{"compound": "V10Ca3O25", "space_group": "P1", "method": "r2SCAN+U", "remark": "the magnetic order is undecided", "magnetic moment per atom [μB per atom]": 0.16}
{"compound": "InMg2SbO6", "space_group": "R3", "method": "r2SCAN", "κ_ph,a (300 K, r2SCAN BTE) [W/m·K]": 11.20, "r2SCAN lattice thermal conductivity κ_L in the b direction at 300 K from the phonon Boltzmann equation [W/m·K]": 11.20, "lattice thermal conductivity κ_L in the c direction at 300 K from the phonon BTE with the r2SCAN functional [W/m·K]": 12.30, "mean free path above which phonons carry half of the heat at 300 K (Boltzmann transport, r²SCAN) [nm]": 79.0, "isotopically pure average lattice thermal conductivity at 300 K (r2SCAN, BTE) [W/m·K]": 11.63, "4ph scattering rate Γ_4ph normalised by the total rate for heat-carrying modes at 300 K (BTE with r2SCAN force constants) [%]": 3.0}